Simulation summary

Calculations on the reaction [CH3O3S]* + HfCl4 → Cl* + [CH3O3S]HfCl3 at a full inhibitor layer of methanesulfonic acid (bound by MeSO3H + OH* → CH3SO3* + H2O; 3.4 per nm²) on a-SiO2 with a surface OH coverage of 4.1 per nm² (1.45 nm² surface unit cell) with r²SCAN+rVV10 (remark: not checked against measurements; one patch of a glass that a learned potential made; the slab has a lower form) yield a transition-state energy (relative to the separated reactants) of 0.01 eV, an activation barrier (from the adsorbed state) of 1.34 eV, a reaction energy (from the separated reactants to the adsorbed products) of -0.83 eV and a reaction energy (from the separated reactants to the separated products) of 0.42 eV.
Calculations on the reaction [C4H9O3P]H* + Hf(NMe2)4 → [C4H9O3P]Hf(NMe2)3* + HNMe2 (Hf(NMe2)4 = tetrakis(dimethylamido)hafnium) at a full inhibitor layer of butylphosphonic acid (bound by BuPO3H2 → PC4H10O3* + ½ H2; 5.9 per nm²), less one molecule per cell, on bare Mo(110) (1.54 nm² cell) with r²SCAN+rVV10 (remark: not checked against measurements; a structure isn't fully relaxed; from a constrained structure, not a true saddle; the reference layer relaxed to a lower form) yield a transition-state energy (relative to the separated reactants) of 3.63 eV and an activation barrier (from the adsorbed state) of 4.27 eV.
With PBE0-D3(BJ) on r²SCAN+rVV10 geometries, we obtain for the reaction Si-O + HCl → Si-Cl + H-O of one molecule with one Si-O bond in organosilicate glass (SiCOH) with CH3/Si = 1 (Si22C22O33H66 model) (representative scissile bond of 1.63 Å, attacked Si center bearing 3 O and 1 C, departing O 2-fold coordinated by Si with a bond angle of 133°) (remark: barely checked against measurements; the glass is a bond-switching model; probably about 0.2 eV too low, to judge by coupled cluster on molecules) a transition-state energy (relative to the free gas and the empty glass) of 1.25 eV and an activation barrier (from the molecule's lowest state beside the bond) of 1.26 eV.
With rev-vdW-DF2//r²SCAN+rVV10, we obtain for the reaction WOCl4 → WOCl3* + Cl* (with one of the surface's O pulled off it and onto the W in the product's settled form) on a-Al2O3 with a surface OH coverage of 7.2 per nm² (1.11 nm² surface unit cell) (remark: r2SCAN+rVV10 missed its lab check on barriers; a higher saddle may lie on the way; one patch of a glass that a learned potential made; other bonds change too; the slab has a lower form) a transition-state energy (relative to the separated reactants) of -0.85 eV.
Calculations on the reaction [C2H5O]* + MoO2Cl2 → Cl* + [C2H5O]MoO2Cl at a full inhibitor layer of ethanol (bound by EtOH + OH* → C2H5O* + H2O; 3.4 per nm²), less one molecule per cell, on amorphous WO3 with an OH density of 4.1 nm⁻², as a model of native W oxide (1.46 nm² surface unit cell) with r²SCAN+rVV10 (remark: not checked against measurements; from a constrained structure, not a true saddle; one patch of a glass that a learned potential made; the true top may be higher) yield a transition-state energy (relative to the separated reactants) of 0.17 eV and an activation barrier (from the adsorbed state) of 0.94 eV.
With r²SCAN+rVV10, we obtain for the reaction C2H3O2* + NH3 → AcOH + NH2* at a full inhibitor layer of acetic acid (bound by AcOH → C2H3O2* + ½ H2; 6.7 per nm²) on bare copper(111) (1.48 nm² surface unit cell) (remark: this method missed its lab check on layers' densities and losses; other bonds change too) a transition-state energy (relative to the separated reactants) of 0.28 eV, a reaction energy (from the separated reactants to the adsorbed products) of 0.27 eV, a reaction energy (from the separated reactants to the separated products) of 0.95 eV and a desorption energy of the gaseous product of 0.68 eV.
Calculations on the reaction Hf(NMe2)4 → C8H23HfN4* + H* (by C-H scission; Hf(NMe2)4 = tetrakis(dimethylamido)hafnium) at a full inhibitor layer of butylphosphonic acid (bound by BuPO3H2 → PC4H10O3* + ½ H2; 5.4 per nm²) on bare tungsten(110) (1.48 nm² surface unit cell) with optB88-vdW//r²SCAN+rVV10 (remark: not checked against measurements; a structure isn't fully relaxed; from a constrained structure, not a true saddle) yield a transition-state energy (relative to the separated reactants) of 8.02 eV, an activation barrier (from the adsorbed state) of 9.00 eV and a shift of the transition-state energy by the inhibitor (inhibited less uninhibited surface, each at its best site) of 10.95 eV.
Calculations on the reaction Mo(MeCp)(CO)2(NO) → O* + C8H7MoNO2* (Mo(MeCp)(CO)2(NO) = dicarbonyl(methylcyclopentadienyl)(nitrosyl)molybdenum) at a full inhibitor layer of bis(dimethylamino)dimethylsilane (bound by SiMe2(NMe2)2 → SiC4H12N* + C2H6N*; 1.1 per nm²), less one molecule per cell, on bare TiN(100) slab (1.78 nm² surface unit cell) with rev-vdW-DF2//r²SCAN+rVV10 (remark: not checked against measurements; an unconfirmed saddle; its electronic state is in doubt) yield a transition-state energy (relative to the separated reactants) of -1.81 eV, an activation barrier (from the adsorbed state) of 0.59 eV and a shift of the transition-state energy by the inhibitor (inhibited less uninhibited surface, each at its best site) of -0.06 eV.
With ωB97M-V//r²SCAN+rVV10 with a CCSD(T) cluster correction, we obtain for the reaction Si-H* + SiMe3(NMe2) → Si-NMe2* + SiHMe3 (SiMe3(NMe2) = (dimethylamino)trimethylsilane) on β-Si3N4(0001) with 6.0 Si-H and 6.0 NH per nm² (1.50 nm² cell) (remark: r2SCAN+rVV10 missed its lab check on barriers) a transition-state energy (relative to the separated reactants) of 1.56 eV.
Calculations on the reaction Ru(EtCp)(NC4H4) → C11H12NRu* + H* (by C-H scission; Ru(EtCp)(NC4H4) = (ethylcyclopentadienyl)(pyrrolyl)ruthenium) on bare ruthenium(0001) (1.01 nm² surface unit cell) with rev-vdW-DF2//r²SCAN+rVV10 (remark: r2SCAN+rVV10 missed its lab check on barriers; crowded by its periodic images) yield a transition-state energy (relative to the separated reactants) of -3.07 eV.
With rev-vdW-DF2 on r²SCAN+rVV10 geometries, we obtain for the reaction Si-Si + H2O → Si-OH + H-Si of one molecule with one Si-Si bond in hydrogenated amorphous SiC with 42 atomic percent hydrogen (simulated as Si40C44H60) (at one 2.39 Å bond picked for a low transition state, with the attacked Si bonded to 2 C and 2 Si, and the leaving Si to 1 H, 2 C and 1 Si at angles of 98°, 116° and 116° to the bond) (remark: barely checked against measurements; the glass is a bond-switching model; probably about 0.2 eV too low, to judge by coupled cluster on molecules) a transition-state energy (relative to the free gas and the empty glass) of 1.30 eV and an activation barrier (from the molecule's lowest state beside the bond) of 1.35 eV.
Calculations on the reaction O-H* + Hf(MeCp)2Me(OMe) → O-Hf(MeCp)2(OMe)* + CH4 (Hf(MeCp)2Me(OMe) = methoxo(methyl)bis(methylcyclopentadienyl)hafnium) at a full inhibitor layer of acetylacetone (enol) (bound by Hacac + OH* → C5H7O2* + H2O; 3.3 per nm²), less one molecule per cell, on a-HfO2 with a surface OH coverage of 6.7 per nm² (1.19 nm² surface unit cell) with r²SCAN+rVV10 (remark: not checked against measurements; an unconfirmed saddle; one patch of a glass that a learned potential made) yield a transition-state energy (relative to the separated reactants) of 1.16 eV, an activation barrier (from the adsorbed state) of 2.02 eV and a shift of the transition-state energy by the inhibitor (inhibited less uninhibited surface, each at its best site) of 1.78 eV.
With r²SCAN+rVV10, we obtain for the reaction Si-H + H2O → Si-OH + H2 of one molecule with one Si-H bond in hydrogenated a-SiCN containing 21 atom % H (Si46N32C26H28 supercell) (lowest among the bonds of this kind examined) (remark: barely checked against measurements; the glass is a bond-switching model; this glass's gap and easiest reactions may be those of defects; probably about 0.2 eV too low, to judge by coupled cluster on molecules) a transition-state energy (relative to the free gas and the empty glass) of 0.75 eV.
Calculations on the reaction Si-O + H2O → Si-OH + H-O of one molecule with one Si-O bond in amorphous-phase Si2N2O (lowest among the bonds of this kind examined) with rev-vdW-DF2 on r²SCAN+rVV10 geometries (remark: barely checked against measurements; a learned potential made the glass; probably about 0.2 eV too low, to judge by coupled cluster on molecules; the attacked bond doesn't fully break) yield a transition-state energy (relative to the free gas and the empty glass) of -0.05 eV.
With r²SCAN+rVV10, we obtain for the reaction MoO2Cl2 → MoOCl2* + O* at a full inhibitor layer of 3-hexyne (bound by hexyne → C6H9* + H*; 2.6 per nm²) on bare C54-TiSi2(001) (1.57 nm² cell) (remark: not checked against measurements; from a constrained structure, not a true saddle; its electronic state is in doubt; the slab has a lower form) a transition-state energy (relative to the separated reactants) of -2.31 eV, an activation barrier (from the adsorbed state) of 0.88 eV and a shift of the transition-state energy by the inhibitor (inhibited less uninhibited surface, each at its best site) of 3.02 eV.
With r²SCAN+rVV10, we obtain for the reaction O-H* + Ru(tmm)(CO)3 → O-Ru(CO)3(tmm·H)* (Ru(tmm)(CO)3 = tricarbonyl(trimethylenemethane)ruthenium) at a full inhibitor layer of butylphosphonic acid (bound by BuPO3H2 + OH* → PC4H10O3* + H2O; 3.4 per nm²) on a-TiO2 with a surface OH coverage of 4.1 per nm² (1.46 nm² surface unit cell) (remark: not checked against measurements; from a constrained structure, not a true saddle; one patch of a glass that a learned potential made) a transition-state energy (relative to the separated reactants) of 5.17 eV, an activation barrier (from the adsorbed state) of 5.90 eV and a shift of the transition-state energy by the inhibitor (inhibited less uninhibited surface, each at its best site) of 4.88 eV.
Calculations on the reaction O-H* + MoO2Cl2 → O-MoOCl2(OH)* at a full inhibitor layer of bis(dimethylamino)dimethylsilane (bound by SiMe2(NMe2)2 + H* → SiC4H12N* + C2H7N; 3.1 per nm²), less one molecule per cell, on a-Ta2O5 with a surface OH coverage of 4.7 per nm² (1.27 nm² surface unit cell) with r²SCAN+rVV10 (remark: not checked against measurements; one patch of a glass that a learned potential made; other bonds change too; the slab has a lower form) yield a transition-state energy (relative to the separated reactants) of 0.03 eV, an activation barrier (from the adsorbed state) of 0.49 eV, a shift of the transition-state energy by the inhibitor (inhibited less uninhibited surface, each at its best site) of 1.68 eV and a reaction energy (from the separated reactants to the adsorbed products) of -0.82 eV.
With rev-vdW-DF2//r²SCAN+rVV10, we obtain for the reaction [C2H5O]* + Hf(NMe2)4 → NMe2* + [C2H5O]Hf(NMe2)3 (Hf(NMe2)4 = tetrakis(dimethylamido)hafnium) at a full inhibitor layer of ethanol (bound by EtOH + OH* → C2H5O* + H2O; 3.4 per nm²), less one molecule per cell, on amorphous MoO3 with 4.1 × 10¹⁴ OH/cm² (model of Mo native oxide) (1.46 nm² surface unit cell) (remark: not checked against measurements; a higher saddle may lie on the way; from a constrained structure, not a true saddle; one patch of a glass that a learned potential made) a transition-state energy (relative to the separated reactants) of -1.48 eV.